DFT results

Q: What does HSE06 at r²SCAN's lattice give for Si on In's site next to interstitial H in zinc-blende InP [F-43m] (charge 0, C3v symmetry)?
A: The bond length r(H–Si) at the defect centre (64-site cell, one-point Brillouin-zone sampling) is 1.526 Å.